{"compound": "Co2TaSi2", "space_group": "No. 139", "system": "(100) biaxial strain, ε_∥ = +2.4%, ε_⊥ = 0", "method": "PET-OMat-S (machine-learned potential)", "E_strained − E_unstrained [meV/atom]": 19.81, "mean biaxial stress (tension positive) [GPa]": 9.880}
{"compound": "CdRuNi2C", "space_group": "No. 123", "system": "uniaxial strain ε = +3% along [100]", "method": "MACE-MPA-0 (machine-learned potential)", "E_strained − E_unstrained [meV/atom]": 5.272, "tension-positive uniaxial stress [GPa]": 4.504}
{"compound": "In5Al3P4Sb4", "space_group": "No. 160", "system": "-0.8% equibiaxial strain in (0001)", "method": "DFT-r2SCAN", "E_strained − E_unstrained [meV/atom]": 1.406, "mean biaxial stress (tension positive) [GPa]": -1.009}
{"compound": "Mg2C3", "space_group": "Pnnm", "system": "+2% biaxial strain in the (001) plane", "method": "rSCAN", "E_strained − E_unstrained [meV/atom]": 6.209, "mean biaxial stress (tension positive) [GPa]": 4.258}
{"compound": "Ba2SeH2", "space_group": "No. 139", "system": "uniaxial strain ε = +0.8% along [100]", "method": "PET-MAD-S 1.6 (machine-learned potential)", "E_strained − E_unstrained [meV/atom]": 0.352, "tension-positive uniaxial stress [GPa]": 0.595}
{"compound": "elemental bismuth-IV", "space_group": "No. 64", "system": "uniaxial strain ε = +1.5% along [001]", "method": "DFT-HSE06", "remark": "doubtful", "E_strained − E_unstrained [meV/atom]": 1.771}
{"compound": "HfZrTi2Nb4Ge4", "space_group": "No. 38", "system": "uniaxial strain ε = -1% along [100]", "method": "MACE-MPA-0 (machine-learned potential)", "E_strained − E_unstrained [meV/atom]": 1.533, "tension-positive uniaxial stress [GPa]": -2.771}
{"compound": "Ba3Mg3In2Ga", "space_group": "P-62m", "system": "+3% biaxial strain in the (11-20) plane", "method": "DFT-HSE06", "remark": "doubtful", "E_strained − E_unstrained [meV/atom]": 7.539}